ScInZn2O5 (P63/mmc, No. 194) was studied in SevenNet-l3i5 (machine-learned potential), where its lowest optical-branch frequency at the BZ center (negative for an imaginary mode) equals 39.32 1/cm.